First-principles data

compound  symmetry  theory  formation energy per atom [eV atom⁻¹]
TiIr2In  P4/mmm  TPSS  -0.5
Sn2Ge2S2TeSe  Pm  rVV10  -0.4